Calculated properties

| Crystal | Symmetry | Case | Functional | Calculated VBM–CBM gap [eV] | measured |
|---|---|---|---|---|---|
| ordered YTe0.5S0.5 | R3m, no. 160 | (11-20) surface, 5.9-Å-thick slab | HSE06 | 0.00 | - |
| lanthanum lutetium oxide | C2/m, no. 12 | - | HSE06 | 5.41 | LaLuO3 (perovskite, Pnma): optical gap = 5.6 eV |
| BaCaZn2Sn2 | P-3m1, no. 164 | (11-20) surface, 9.3-Å-thick slab | optPBE-vdW | 0.00 | - |
| Ca2BiS | R-3m, no. 166 | (11-20) surface, 8.0-Å-thick slab | optPBE-vdW | 0.00 | - |
| YFeSi | P4/nmm, no. 129 | (100) surface, 6.0-Å-thick slab | PBEsol | 0.00 | - |
| AgBSe2 | P-1, no. 2 | isolated sheet, N = 2 layers | N12-SX | 2.15 | - |
| Sr2AlGeAs | P21/m, no. 11 | (010) surface, 12.8-Å-thick slab | HSE06 | 0.67 | - |
| ScZr5Rh6 | Cmmm, no. 65 | (010) surface, 13.8-Å-thick slab | HSE06 | 0.00 | - |
| Ca2ZnNSb | P21/m | - | HSE06 | 0.87 | - |
| BaCa2RuFe2O9 | P3m1, no. 156 | - | HSE06 | 0.00 | - |
| Hf3Fe2In | P4/mmm, no. 123 | (101) surface, 11.7-Å-thick slab | PBEsol | 0.00 | - |
| Cd2HgZn2S5 | Cm | (010) surface, 4.0 Å film | HSEsol | 3.02 | - |
| Y6GeTe3Se2 | C2/m, no. 12 | (010) surface, 12.4-Å-thick slab | PBEsol | 0.00 | - |
| CaTlI3 | P21/m, no. 11 | isolated sheet, N = 2 layers | HISS+SOC | 3.81 | - |
| LaYO3 | P6/mmm | (10-11) surface, 16.2 Å film | HSE06 | 3.41 | - |
| Hf6MoAl | I4/mmm, no. 139 | - | HSE06 | 0.00 | - |